Simulation summary

crystal & symmetry & system & experimental value & theory & remark & formation energy from the elements [eV per atom] \\
\hline
EuPtAl2 & R-3m & - & - & r2SCAN & - & -0.9 \\
trigonal Hf$_3$MnCo$_2$ & #164 & - & - & PET-OMat-S (machine-learned potential) & - & -0.4 \\
triclinic C$_{22}$H$_{32}$Se$_4$ & #2 & - & - & rVV10 & - & -0.1 \\
AlB2-type tantalum diboride & #191 & - & formation enthalpy = -209.3 kJ/mol (298 K) & LDA & - & -0.7 \\
orthorhombic ordered Hf$_{1.5}$Zr$_{0.5}$P$_2$O & #38 & - & - & HSE06 & doubtful: it includes the strain energy of another functional's geometry & -1.7 \\
KBaMo6Se6 & P-6 & - & - & LDA & doubtful: it includes the strain energy of another functional's geometry & -0.8 \\
rhombohedral Al$_{13}$C$_2$ & #166 & - & - & HSE06 & - & 0.2 \\
trigonal B$_4$P$_2$NSb & #156 & - & - & HSE06 & doubtful: it includes the strain energy of another functional's geometry & 0.2 \\
tetragonal V$_5$Se$_2$ & #139 & - & - & HSE06+D3(BJ) & - & -0.5 \\
LaCoGa5 & P4/mmm & - & - & optB88-vdW & doubtful: it includes the strain energy of another functional's geometry & -0.4 \\
tetragonal Ti$_4$MnCu & #123 & - & - & optB86b-vdW & doubtful: it includes the strain energy of another functional's geometry & -0.1 \\
orthorhombic WCoNiCu & #47 & - & - & SevenNet-0 (machine-learned potential) & doubtful: it relaxed to a cell whose proportions differ from the given one's by over 8% & 0.1 \\
rhombohedral CuCAsS & #160 & - & - & RPA@r2SCAN & - & 0.6 \\
monoclinic Cu$_2$HgSiSSe$_3$ & #8 & - & - & PET-MAD-S 1.6 (machine-learned potential) & - & -0.4 \\
tetragonal Ir$_4$Rh$_4$Zn$_4$MgAl$_3$ & #111 & - & - & HSE06 & - & -0.8 \\
triclinic ordered LiCNSe$_{0.5}$S$_{0.5}$ & #1 & P1 configuration, 67% heteroatomic pairs & - & HSE06 & - & -0.3 \\
cubic gallium selenide & #216 & - & GaSe (phase not stated): formation enthalpy = -161.2 kJ/mol & PET-OMat-S (machine-learned potential) & - & -0.2 \\
Pb5S2SeTe2 & I4mm & - & - & WC & doubtful: it includes the strain energy of another functional's geometry & -0.4 \\
orthorhombic Hf$_4$Ag$_3$PdCu$_4$ & #65 & - & - & PBEsol & - & -0.2 \\
rhombohedral PbSn$_4$S$_5$ & #166 & - & - & PET-MAD-S 1.6 (machine-learned potential) & - & -0.5 \\
tetragonal Pt$_4$Mg$_3$Al & #139 & - & - & SevenNet-0 (machine-learned potential) & - & -0.9 \\
tetragonal Ti$_2$Zr$_2$O & #123 & - & - & HSE06 & doubtful: it includes the strain energy of another functional's geometry & -1.1 \\
trigonal ordered InTe$_{0.5}$Se$_{0.5}$ & #164 & - & - & vdW-DF-cx & - & -0.4 \\
cubic Cr$_3$Pt & #221 & - & - & r2SCAN & - & 0.3 \\
monoclinic ScRhCoSi$_2$ & #5 & - & - & r2SCAN & - & -0.9 \\
orthorhombic Li$_2$HgSiS$_2$Se$_2$ & #40 & - & - & HSE06 & - & -0.9 \\
rhombohedral Sc$_3$GaO$_6$ & #146 & - & - & WC & doubtful: it includes the strain energy of another functional's geometry & -3.3 \\
hexagonal Ba$_6$AlSbAs & #174 & - & - & PBEsol & - & -0.6 \\
Fe8GaN4 & I4/m & - & - & r2SCAN & doubtful: it includes the strain energy of another functional's geometry & 0.2 \\
monoclinic Ti$_4$PdPtNi$_2$Si$_4$ & #6 & - & - & AM05 & doubtful: it includes the strain energy of another functional's geometry & -0.8 \\
ZrTiSe3Te & Cm & - & - & rev-vdW-DF2 & - & -1.1 \\
trigonal SnGe$_2$STe$_2$ & #164 & - & - & r2SCAN-L & doubtful: it includes the strain energy of another functional's geometry & -0.1 \\